Computed values

amorphous HfO2 with 6.7 OH per nm², reaction [CHO2]* + Hf(NMe2)4 → NMe2* + [CHO2]Hf(NMe2)3* (Hf(NMe2)4 = tetrakis(dimethylamido)hafnium) at a full inhibitor layer of HCOOH (bound by HCOOH + OH* → CHO2* + H2O; 6.7 per nm²), less one molecule per cell,, 1.19 nm² cell / HSE06-D3(BJ)//r2SCAN+rVV10 (remark: not checked against measurements; from a constrained structure, not a true saddle; one patch of a glass that a learned potential made) / transition-state energy (relative to the separated reactants): -1.11 eV
clean Ru(0001) surface, reaction CoCp2 → Co(C5H5)* + C5H5* (CoCp2 = bis(cyclopentadienyl)cobalt) at a full inhibitor layer of bis(dimethylamino)dimethylsilane (bound by SiMe2(NMe2)2 → SiC6H17N2* + ½ H2; 1.9 per nm²), lateral cell area: 1.57 nm² / r2SCAN+rVV10 (remark: not checked against measurements; from a constrained structure, not a true saddle; the inhibitors move aside, over an unknown barrier) / transition-state energy (relative to the separated reactants): -0.09 eV / activation barrier (from the adsorbed state): 0.65 eV / shift of the transition-state energy by the inhibitor (inhibited less uninhibited surface, each at its best site): 1.46 eV
bare TiN(100), reaction Mo(PhEt)2 → Mo(PhEt)* + PhEt* (Mo(PhEt)2 = bis(ethylbenzene)molybdenum) at a full inhibitor layer of butanal (bound by butanal → C4H7O* + ½ H2; 5.6 per nm²), less one molecule per cell,, 1.78 nm² cell / r2SCAN+rVV10 (remark: not checked against measurements; from a constrained structure, not a true saddle) / transition-state energy (relative to the separated reactants): 7.54 eV / shift of the transition-state energy by the inhibitor (inhibited less uninhibited surface, each at its best site): 7.56 eV
amorphous SiO₂ with 4.1 OH/nm², reaction O-[C3H9Si]* + Ni(dmap)2 → O-Ni(dmap)* + [C3H9Si]dmap (Ni(dmap)2 = bis(1-dimethylamino-2-propoxo)nickel) at a full inhibitor layer of (dimethylamino)trimethylsilane (bound by SiMe3(NMe2) + H* → SiC3H9* + C2H7N; 2.8 per nm²), lateral cell area: 1.45 nm² / rev-vdW-DF2//r2SCAN+rVV10 (remark: not checked against measurements; a higher saddle may lie on the way; one patch of a glass that a learned potential made; the slab has a lower form) / transition-state energy (relative to the separated reactants): 2.38 eV
bare W(110), reaction [C6H5N]H* + MoOCl4 → [C6H5N]MoCl4(OH)* at a full inhibitor layer of aniline (bound by aniline → C6H6N* + ½ H2; 2.7 per nm²), 1.48 nm² cell / optB88-vdW//r2SCAN+rVV10 (remark: not checked against measurements) / transition-state energy (relative to the separated reactants): -2.01 eV / activation barrier (from the adsorbed state): 1.02 eV / reaction energy (from the separated reactants to the adsorbed products): -2.34 eV
clean Cu(111) surface, reaction Ru(EtCp)(NC4H4) → C11H12NRu* + H* (by C-H scission; Ru(EtCp)(NC4H4) = (ethylcyclopentadienyl)(pyrrolyl)ruthenium) at a full inhibitor layer of butanethiol (bound by BuSH → C4H9S* + ½ H2; 6.1 per nm²), less one molecule per cell,, lateral cell area: 1.48 nm² / r2SCAN+rVV10 (remark: not checked against measurements) / transition-state energy (relative to the separated reactants): 2.26 eV / activation barrier (from the adsorbed state): 2.88 eV / shift of the transition-state energy by the inhibitor (inhibited less uninhibited surface, each at its best site): 2.29 eV / reaction energy (from the separated reactants to the adsorbed products): 1.56 eV